compound	space group	theory	calculated band gap [eV]
Tl2CaF4	#55	HSE06	3.28